Calculated properties

According to r2SCAN, Mg4Rh7As6 [#229] has a shear modulus of 70 GPa and a Young's modulus of 182 GPa.

According to a fit to the RPA's screening (on r²SCAN's bands), rhombohedral Lu6UO12 has an inverse range of the screening of 1.45 Å⁻¹.

According to an independent-particle absorption spectrum (r²SCAN, shifted to HSE06's gap), Sb2OS2 [#2] has a calculated height of the onset of absorption above the band gap of 0.03 eV, a birefringence at 589 nm of 0.213 and a refractive index at 589 nm of 3.43. When Sb2OS2 (P-1) is measured, the refractive index is 2.75 (kermesite, at 589 nm, anisotropic crystal).

According to r2SCAN, Ce3Pt3Sb4 [I-43d] has a shear modulus of 48 GPa and a Young's modulus of 126 GPa.

At the G₀W₀@r²SCAN (with r²SCAN's spin-orbit coupling added) level, LiLuTeS [#156] shows a calculated least direct gap by G0W0 with spin-orbit coupling of 3.94 eV and a calculated excess of the least direct gap over the band gap by G0W0 with spin-orbit coupling of 1.08 eV.

According to r2SCAN, GeTe [#62] has a formation energy of -0.01 eV/atom. Measurements on GeTe (R3m) find a formation enthalpy of -33.5 kJ/mol.

According to PBEsol, Sm3TiSb5 [#193] has a shear modulus of 40 GPa and a Young's modulus of 102 GPa.

According to r²SCAN+rVV10, Cu3AsSe4 [I-42m] has a volume of 21.1 Å³/atom.

According to HSE06, kesterite Ag2ZnSiS4 has a calculated band gap of 2.83 eV. Experiment gives Ag2ZnSiS4 (monoclinic, Pc) a band gap of 3.28 eV (direct).

According to r2SCAN, HfTa3Ga2 [#42] has a width of the hyperbolic range of photon energy of 0.00 eV, a chroma C* of 2, a lightness L* of 76, a redness a* of 2, a yellowness b* of 0.0 and a least plasma energy over polarisations of 2.82 eV.

At the a device simulation on DFT inputs level, rocksalt NaBr (wavelength: 193, thickness: 2000, diameter: 50, bias: 3, gap: HSE06, bands: semilocal, hole mobility: 20) (remark: with an input set by hand) shows a mobility of holes in the photodiode of 20.0 cm²/(V s).

According to r²SCAN+rVV10, a (0001)-oriented surface of SrAl2Sb2O7 [#155] has an ionization potential of 4.95 eV.

According to r2SCAN, a (10-12)-oriented surface of RbInW2O8 [#164] has a surface energy of 0.33 J/m2.

At the r2SCAN level, YIn5 [#65] shows a volume of 25.2 Å³/atom.

At the r2SCAN level, Sr4Ag3Zn [#25] shows a width of the clear window above the lowest plasmon of 0.00 eV, a width of the hyperbolic range of photon energy of 0.00 eV, a chroma C* of 5, a lightness L* of 84, a redness a* of -1 and a yellowness b* of 5.

At the r2SCAN level, Mn3Fe3(PO4)4 [#4] shows a volume of 11.8 Å³/atom.